First-principles data

Crystal	Case	Theory	Remark	Result
Y-doped wurtzite AlN with Y on 4.17% of cation sites	stress-free, one quasi-random Al46Y2N48 cell, single domain	r2SCAN+rVV10	not checked against measurements	piezoelectric constant e33 1.59 C/m²; piezoelectric constant e31 -0.63 C/m²; piezoelectric constant e15 -0.35 C/m²; piezoelectric constant e31,f of a clamped film -1.13 C/m²
wurtzite Al0.75Sc0.25N with Mg on 6.25% of the cation sites and compensating vacancies on 2.08% of the N sites	stress-free, one quasi-random Al33Sc12Mg3N47 cell, single domain	DFT-LDA	not checked against measurements	piezoelectric constant e33 2.69 C/m²; piezoelectric constant e31 -0.75 C/m²; piezoelectric constant e15 -0.28 C/m²; piezoelectric constant e31,f of a clamped film -2.46 C/m²
wurtzite AlN with In on 16.7% of the cation sites, with the dopants confined to every second basal plane	stress-free, Al40In8N48 cell, single domain	DFT (PBEsol)	not checked against measurements	piezoelectric constant e33 1.36 C/m²; piezoelectric constant e31 -0.60 C/m²; piezoelectric constant e15 -0.38 C/m²; piezoelectric constant e31,f of a clamped film -1.01 C/m²
wurtzite-type AlN with magnesium substituted on 25% and zirconium on 25% of the cation sites	stress-free, one quasi-random Al24Mg12Zr12N48 cell, single domain	r2SCAN+rVV10	not checked against measurements	piezoelectric constant e33 3.20 C/m²; piezoelectric constant e31 -0.73 C/m²; piezoelectric constant e15 -0.27 C/m²; piezoelectric constant e31,f of a clamped film -3.19 C/m²
Sc-substituted polar orthorhombic HfO2 with Sc on 6.25% of cation sites and 1.56% of the O sites vacant to compensate it	stress-free, one quasi-random Hf30Sc2O63 cell, single domain, axis 1 the long one and 3 along the polarization as counted from fluorite	DFT (PBEsol)	not checked against measurements	piezoelectric constant e33 -1.20 C/m²; piezoelectric constant e31 -1.36 C/m²; piezoelectric constant e32 -1.31 C/m²; piezoelectric constant e15 -0.20 C/m²; piezoelectric constant e24 0.65 C/m²
wurtzite-type GaN with zinc substituted on 8.33% and silicon on 8.33% of the cation sites	(0001) film at -2% biaxial strain, one quasi-random Ga40Zn4Si4N48 cell, single domain	r2SCAN meta-GGA	not checked against measurements	piezoelectric constant e33 0.45 C/m²; piezoelectric constant e31 -0.63 C/m²; piezoelectric constant e15 -0.38 C/m²; piezoelectric constant e31,f of a clamped film -0.74 C/m²
wz-AlN containing Mg and Zr at overall cation-site fractions of 12.5% and 12.5%, with the dopants arranged in unbroken columns along [0001]	stress-free, Al36Mg6Zr6N48 cell, single domain	DFT-LDA	not checked against measurements	piezoelectric constant e33 2.17 C/m²; piezoelectric constant e31 -0.78 C/m²; piezoelectric constant e15 -0.33 C/m²; piezoelectric constant e31,f of a clamped film -1.72 C/m²
La-substituted polar orthorhombic ZrO2 with La on 6.25% of cation sites and 1.56% of the O sites vacant to compensate it	(111) film at 0% biaxial strain, one quasi-random Zr30La2O63 cell, single domain, axis 1 the long one and 3 along the polarization as counted from fluorite	r2SCAN meta-GGA	not checked against measurements	piezoelectric constant e33 -1.43 C/m²; piezoelectric constant e31 -1.90 C/m²; piezoelectric constant e32 -1.88 C/m²; piezoelectric constant e15 -0.37 C/m²; piezoelectric constant e24 0.68 C/m²
Sc-doped wurtzite GaN with Sc on 20.8% of cation sites	stress-free, one quasi-random Ga38Sc10N48 cell, single domain	DFT-LDA	not checked against measurements	piezoelectric constant e33 1.37 C/m²; piezoelectric constant e31 -0.53 C/m²; piezoelectric constant e15 -0.31 C/m²; piezoelectric constant e31,f of a clamped film -1.09 C/m²
Cr-substituted polar orthorhombic HfO2 with Cr on 18.8% of cation sites and 4.69% of the O sites vacant to compensate it	stress-free, one quasi-random Hf26Cr6O61 cell, single domain, axis 1 the long one and 3 along the polarization as counted from fluorite	r2SCAN meta-GGA	not checked against measurements	piezoelectric constant e33 -1.72 C/m²; piezoelectric constant e31 -1.28 C/m²; piezoelectric constant e32 -1.24 C/m²; piezoelectric constant e15 -0.30 C/m²; piezoelectric constant e24 0.36 C/m²
wurtzite-type AlN with lithium substituted on 8.33% and hafnium on 16.7% of the cation sites	stress-free, one quasi-random Al36Hf8Li4N48 cell, single domain	r2SCAN+rVV10	not checked against measurements	piezoelectric constant e33 2.38 C/m²; piezoelectric constant e31 -0.63 C/m²; piezoelectric constant e15 -0.37 C/m²; piezoelectric constant e31,f of a clamped film -1.85 C/m²
polar o-ZrO2 co-doped on the cation sublattice with La (6.25%) and Ta (6.25%)	(001) film at 0% biaxial strain, one quasi-random Zr28La2Ta2O64 cell, single domain, axis 1 the long one and 3 along the polarization as counted from fluorite	DFT-LDA	not checked against measurements	piezoelectric constant e33 -1.97 C/m²; piezoelectric constant e31 -1.33 C/m²; piezoelectric constant e32 -1.60 C/m²; piezoelectric constant e15 -0.16 C/m²; piezoelectric constant e24 0.85 C/m²